First-principles data

## Ta8Ge5 (space group R-3m), germanium-site silicon (12-fold site), substituted fraction x = 1/10
r2SCAN results
lattice parameter a: 5.585 Å
c: 25.79 Å
avg. dopant–NN distance (12 neighbors): 2.757 Å
volume change per atom: -0.533 %

## NbCoSi (space group F-43m), Ni substituting for Co, 1 in 16
r2SCAN results
lattice parameter a: 5.601 Å
avg. dopant–NN distance (8 neighbors): 2.443 Å
volume change per atom: 0.127 %

## TiPt7 (space group C2/m)
r2SCAN results
lattice parameter a: 5.548 Å
lattice constant b: 5.547 Å
c: 8.364 Å

## Ba2LaTaO6 (space group R-3), tantalum-site gold, substituted fraction x = 1/4
HSE06 results
lattice parameter a: 6.116 Å
c: 14.81 Å
avg. dopant–NN distance (6 neighbors): 1.992 Å
volume change per atom: -0.725 %

## Pd2Au2Al (space group I4/mmm)
r2SCAN results
lattice parameter a: 2.930 Å
c: 18.18 Å
calculated density: 13.49 g/cm^3
average nearest-neighbour interatomic distance: 2.694 Å
smallest interatomic separation: 2.567 Å

## CsLaSTe (space group R3m), lanthanum-site lutetium, substituted fraction x = 1/13
HSE06 results
lattice parameter a: 4.496 Å
c: 25.58 Å
avg. dopant–NN distance (6 neighbors): 2.936 Å
volume change per atom: -1.003 %

## α-NiS (space group P63/mmc), P substituting for S, under -1.5% of biaxial strain in the (0001) plane, 5.56% P
PBEsol results
lattice parameter a: 3.355 Å
c: 5.146 Å
avg. dopant–NN distance (6 neighbors): 2.255 Å
volume change per atom: -0.157 %

## BeCdGe2As4 (space group I-4), Sb substituting for Ge (site 1 of 2), 1 in 10
r2SCAN results
lattice parameter a: 5.698 Å
c: 11.25 Å
avg. dopant–NN distance (4 neighbors): 2.698 Å
volume change per atom: 1.754 %

## Sn3F8 (tritin octafluoride) (space group P21/c), tin-site germanium (6-fold site), substituted fraction x = 1/12
r2SCAN+rVV10 results
lattice parameter a: 5.032 Å
lattice constant b: 5.244 Å
c: 13.30 Å
avg. dopant–NN distance (6 neighbors): 1.809 Å
volume change per atom: -1.409 %

## Cd5B3O9F (space group Cm)
r2SCAN results
lattice parameter a: 8.041 Å
lattice constant b: 15.89 Å
c: 3.431 Å

## TaNbW2C3 (space group R3m)
r2SCAN results
lattice parameter a: 3.081 Å
c: 30.13 Å

## PtNi2Ag3O6 (space group C2/m)
r2SCAN results
lattice parameter a: 5.228 Å
lattice constant b: 9.040 Å
c: 6.418 Å
calculated density: 8.324 g/cm^3
average nearest-neighbour interatomic distance: 2.025 Å
angle β between the conventional lattice vectors a and c: 105.7 degrees

## AlAs (aluminum arsenide), aluminum-site tin, with 12.5% tin
r2SCAN results
lattice parameter a: 5.738 Å
avg. dopant–NN distance (4 neighbors): 2.641 Å
volume change per atom: 3.269 %

## monoclinic ZrO2 (space group P21/c), Ru substituting for Zr, 25% Ru
HSE06 results
lattice parameter a: 5.115 Å
lattice constant b: 5.075 Å
c: 5.339 Å
avg. dopant–NN distance (7 neighbors): 2.150 Å
volume change per atom: -2.171 %

## Cs2TlTiBr6 (space group I4/mmm)
PBEsol results
lattice parameter a: 7.985 Å
c: 11.28 Å

## δ′-niobium nitride, niobium-site silver, substituted fraction x = 1/18
r2SCAN results
lattice parameter a: 2.989 Å
c: 5.555 Å
avg. dopant–NN distance (6 neighbors): 2.357 Å
volume change per atom: 0.816 %

## Rb2GeCl4Br2 (space group I4/mmm), S substituting for Cl, 1 in 16
r2SCAN results
lattice parameter a: 7.403 Å
c: 9.935 Å
mean shortest interatomic distance from the doping site: 2.265 Å
volume change per atom: 2.708 %

## Ti4V3C3N4 (space group R3m), titanium-site tin (site 1 of 4), with 25% tin
r2SCAN results
lattice parameter a: 3.026 Å
c: 51.73 Å
avg. dopant–NN distance (6 neighbors): 2.272 Å
volume change per atom: 4.659 %

## Pt2CuAl (space group P4/mmm), copper-site gold, substituted fraction x = 1/8
r2SCAN results
lattice parameter a: 3.973 Å
c: 3.539 Å
avg. dopant–NN distance (12 neighbors): 2.765 Å
volume change per atom: 1.554 %

## SrRu2O6 (space group P-31m), Ni substituting for Ru, 1 in 6
r2SCAN results
lattice parameter a: 5.182 Å
c: 5.185 Å
avg. dopant–NN distance (6 neighbors): 1.869 Å
volume change per atom: -1.923 %

## SrRuNiO6 (space group P312)
PBEsol results
lattice parameter a: 5.003 Å
c: 5.311 Å

## Ru2CoAl3 (space group P-3m1), ruthenium-site nickel, substituted fraction x = 1/12
r2SCAN results
lattice parameter a: 4.142 Å
c: 5.083 Å
avg. dopant–NN distance (8 neighbors): 2.548 Å
volume change per atom: -0.669 %

## Ti4AlSnC2 (space group P-6m2)
r2SCAN results
lattice parameter a: 3.111 Å
c: 13.71 Å
calculated density: 5.217 g/cm^3
average nearest-neighbour interatomic distance: 2.319 Å
smallest interatomic separation: 2.117 Å

## LaFe2PN (space group Cmcm)
r2SCAN results
lattice parameter a: 3.771 Å
lattice constant b: 10.56 Å
c: 6.724 Å
calculated density: 7.333 g/cm^3
average nearest-neighbour interatomic distance: 2.059 Å
smallest interatomic separation: 1.789 Å